Simulation summary

OH-terminated α-cristobalite SiO2(101) (4.9 single silanols/nm²), etch step (*NH)(*O)2SiF + HF(g) + HF(g) → (*O)2SiF2···*NH2 + HF(g) (HF adding across the Si-N back bond, with a second HF as the proton's relay; NH in place of one of the site's O neighbours), surface area of 1.63 nm² per cell | r²SCAN+rVV10 | silicon-fluorine distance in the transition-state geometry, for the bond that forms 2.22 Å | fluorine-hydrogen distance in the transition-state geometry, for the bond that forms 1.17 Å | nitrogen-hydrogen distance in the transition-state geometry, for the bond that forms 1.06 Å | F-H interatomic distance at the saddle point, shorter of two bonds the reaction breaks 1.10 Å | r‡(F-H), longer of two cleaved bonds 1.61 Å | ν_imag of the transition state (lower bound) 195 cm⁻¹
(111) surface of silicon with one F atop every top-layer Si atom, etch step (*Si)3Si• + CF4(g) → (*Si)3SiF + CF3(g) (the dangling bond taking F from CF4), surface area of 1.15 nm² per cell | r²SCAN+rVV10 | silicon-fluorine distance in the transition-state geometry, for the bond that forms 1.94 Å | r(F-C) at the TS, bond broken 1.73 Å | ν_imag of the transition state (lower bound) 627 cm⁻¹
amorphous Si3N4 terminated with 4.3 F atoms and 4.3 NH groups per nm², etch step (*N)3SiF + HF(g) → (*N)2SiF2 + *NH (HF breaking the Si-N back bond), at the Si atom initially bonded to one F (1.58 Å) and three N (1.73, 1.77, 1.80 Å), 1.80 Å bond cleaved, 1.16 nm² surface cell | r²SCAN+rVV10 (remark: one patch of a glass that a learned potential made; one site of one small amorphous model; the surface is metastable, as it has a lower form) | Si-F distance at the transition state (a bond that the reaction forms) 2.11 Å | N-H distance at the transition state (a bond that the reaction forms) 1.33 Å | scissile F–H bond length in the transition structure 1.11 Å | scissile Si–N bond length in the transition structure 1.95 Å | transition-state imaginary frequency ν‡ (lower limit) 485 cm⁻¹